r2SCAN gives Pb₂SnZnS₄ (Pm, no. 6) (remark: without LO-TO splitting) a top optical phonon of 314 cm⁻¹.

MACE-MPA-0 (machine-learned potential) gives LaPb2 (I41/amd) (remark: without LO-TO splitting) a top optical phonon of 118 cm⁻¹.

r2SCAN gives Ga₃AlPN₃ (Pm, no. 6) (+1.6% [100] uniaxial strain) (remark: without LO-TO splitting) a top optical phonon of 626 cm⁻¹.

r2SCAN gives HfTaGe₄ (C2/m, no. 12) (remark: without LO-TO splitting) a top optical phonon of 196 cm⁻¹.

r²SCAN+rVV10 gives In2ZrF6 (P-3m1) (-1.2% biaxial strain in the (0001) plane) (remark: without LO-TO splitting) a top optical phonon of 573 cm⁻¹.

r2SCAN predicts that Sr₂ScAuO₆ (Fm-3m, no. 225) (keeping the Ba₂ScAuO₆ lattice) (remark: without LO-TO splitting) has a top optical phonon of 723 cm⁻¹.

PET-OMat-S (machine-learned potential) gives ZnIn₄As₄S (R3m, no. 160) (remark: without LO-TO splitting) a top optical phonon of 282 cm⁻¹.

PET-MAD-S 1.6 (machine-learned potential) gives Mg₂ZrO₄ (Pbam, no. 55) (remark: without LO-TO splitting) a top optical phonon of 725 cm⁻¹.